Computed values

Formula; Case; Method; Remark; Result
a 3-atom W cluster on TiN(111), with a full layer of O in the places of the next N; unreacted with the surface; DFT (PBEsol); "the same calculation in r2SCAN+rVV10 missed its lab check; rests on an intact structure that is metastable against reacting with the surface; an idealized termination"; energy of the heaped or upright form less the flat-lying form -0.32 eV
amorphous 1:1:2 indium-gallium-zinc oxide; "Zn atom (bonded to 4 O; 2.65 Å from the defect) at interstitial H (charge -1; as a hydroxyl; nearest metals Zn at 2.5 Å, Zn at 2.5 Å, Zn at 2.6 Å, Ga at 2.7 Å and In at 2.8 Å)"; DFT (r2SCAN); "not checked against measurements; a learned potential made the glass; metals trap two of the electrons, and in HSE06 such forms are almost never as stable as charge +1; includes a lasting rearrangement of the glass; without the cell's charged background, about 0.2 eV higher per unit of positive charge; with the core hole its sign may differ"; "Zn 1s BE shift (initial state only) vs. mean Zn BE of the defect-free film -0.51 eV; initial-state Zn 1s core-level shift (CLS) from the same atom's binding energy in the pristine structure -0.37 eV"
the gas-phase reaction Ir(thd)(cod) + H2 → IrH(cod) + Hthd; cod: 1,5-cyclooctadiene, thd: 2,2,6,6-tetramethyl-3,5-heptanedionato; r2SCAN-D4//ωB97M-V; "not checked against measurements; the saddle lies below the separated products; oxidative addition wasn't searched"; one-step barrier height in enthalpy at 298 K with respect to the free reactants 105.8 kJ/mol
amorphous SiO2 slab carrying 4.1 F atoms per nm² of surface; "etch step (*O)SiF3 + CHF3(g) → *OCHF2 + SiF4(g) (CHF3 breaking the last Si-O back bond; once the site has reacted with 1 HF), scission of the 1.61 Å bond at the Si with starting bonds Si-F 1.56, 1.57, 1.57 Å and Si-O 1.61 Å, in-plane cell area 1.45 nm²"; rev-vdW-DF2//r2SCAN+rVV10; "r2SCAN+rVV10 missed its lab check on barriers; one patch of a glass that a learned potential made; one site of one small amorphous model; the surface is metastable, as it has a lower form"; "Ea (from the adsorbed state) 2.38 eV; TS energy relative to isolated reactants 2.22 eV; activation energy of the reverse reaction starting from the adsorbed products 2.45 eV; largest forward energy span between any two states of the reaction profile, including desorption 2.38 eV"